{"formula": "zinc tin antimonide (ZnSnSb2)", "sg": "I-42d", "xc": "N12", "calculated band gap [eV]": 0.00, "expt.": "band gap = 0.4 eV (chalcopyrite, 298 K)"}
{"formula": "InGe2Sb", "sg": "I-42d", "xc": "PBEsol", "elastic constant C33 [GPa]": 72.84, "elastic constant C44 [GPa]": 33.04, "Poisson's ratio (Hill average)": 0.275, "Vickers hardness (empirical estimate) [GPa]": 3.915, "longitudinal speed of sound in a polycrystal [km/s]": 3.903, "transverse speed of sound in a polycrystal [km/s]": 2.173}
{"formula": "Ba2SrY", "sg": "Cmmm", "xc": "LDA", "formation energy [eV/atom]": 0.15}
{"formula": "Sc2PBi", "sg": "P63/mmc", "case": "+1.5% biaxial strain in the (11-20) plane", "xc": "PBEsol", "density of states within about 0.2 eV of the Fermi level [states/eV per atom]": 0.649, "energy relative to the unstrained cell [meV/atom]": 1.505, "mean in-plane stress, positive in tension [GPa]": 1.041}